Calculated properties

formula & case & theory & remark & transition level below conduction band (+1/0) [eV] & transition level below conduction band (0/-1) [eV] & transition level above valence band (+1/0) [eV] & transition level above valence band (0/-1) [eV] \\
\hline
nitrogen substituting for oxygen in amorphous InGaZnO$_{4}$ with a low density of 4.75 g/cm³ & at an O site originally bonded to Ga at 1.82 Å, In at 2.07 Å, In at 2.17 Å & HISS & a learned potential made the glass; not checked against measurements, and a related check on crystals missed; a single hole may be bound too weakly; one site in one model & 2.35 & 0.55 & 1.26 & 3.06 \\